Stillinger-Weber (force field) gives Hg<sub>3</sub>Zn<sub>3</sub>Se<sub>4</sub>Te<sub>2</sub> (space group P3m1, #156) (uniaxial [0001] strain of -3%) a V/N of 26.8 Å³ per atom.